Fe4As3PSe4 (space group P1) (P1 order with 40% unlike pairs) was studied in hybrid DFT (HSE06), where its ΔE relative to the P1 ordered structure (50% unlike pairs) equals -1.029 meV/atom.
Ga2ZnSeTe3 (space group C2) was studied in PBEsol+D3(BJ) (remark: doubtful: it includes the strain energy of another functional's geometry), where its ΔE relative to the P1 ordered structure (50% unlike pairs) equals -0.871 meV/atom.
InGa3Al2As2Sb4 (space group P1) (P1 order with 36% unlike pairs) was studied in PET-MAD-S 1.6 (machine-learned potential), where its ΔE relative to the P1 ordered structure (50% unlike pairs) equals 6.546 meV/atom.
Cs3FrH4O4 (space group P1) (P1 atomic arrangement with 45% mixed pairs) was studied in DFT-PBEsol, where its ΔE relative to the P1 ordered structure (50% unlike pairs) equals -0.041 meV/atom.
Al3AgCu3 (space group P1) (P1 atomic arrangement with 42% mixed pairs) was studied in EAM (force field), where its ΔE relative to the P1 ordered structure (50% unlike pairs) equals 0.206 meV/atom.
BaAu2SiS3Se (space group C2) (C2 order with 40% unlike pairs) was studied in DFT (LDA) (remark: doubtful: it includes the strain energy of another functional's geometry), where its ΔE relative to the P1 ordered structure (50% unlike pairs) equals -2.042 meV/atom.
In3ZnAsSe4 (space group P1) (P1 atomic arrangement with 44% mixed pairs) was studied in hybrid DFT (HSE06), where its ΔE relative to the P1 ordered structure (50% unlike pairs) equals 4.871 meV/atom.
Ni2BrCl3 (space group P-1) (P-1 atomic arrangement with 50% mixed pairs) was studied in DFT (r2SCAN) (remark: doubtful: it includes the strain energy of another functional's geometry), where its ΔE relative to the P1 ordered structure (50% unlike pairs) equals -1.609 meV/atom.